Computed values

Crystal & System & Theory & Shortest nonbonded distance from adsorbate Cl to surface S [Å] & Largest change in Si-Si bond length on adsorption [Å] & Largest change in Si-Cl bond length on adsorption [Å] \\
\hline
Si2Cl6 adsorbed on a free monolayer of MoS2, with one top S in 16 missing & coverage 0.72 per nm², intact & r2SCAN+rVV10 & 3.49 & 0.015 & 0.004 \\